* ScOBr [Pmmn], atomically thin sheet, 1 layer thick: SCAN+rVV10 calculated smallest direct gap 3.965 eV
* BaScAsO5 [C2/c]: hybrid DFT (HSE06) lattice constant a 7.186 Å, lattice constant b 9.594 Å, lattice constant c 7.438 Å